Simulation summary

Crystal	Space group	Functional	Calculated least direct gap [eV]
Li3GdI6	C2/m	HSE06	3.89